| compound | symmetry | method | remark | enthalpy of mixing ΔH_mix from the P42/mmc end members PtS and PdS [meV atom⁻¹] |
|---|---|---|---|---|
| Pt₃PdS₄ | Fmmm, orthorhombic | WC | doubtful: it includes the strain energy of another functional's geometry | -0.472 |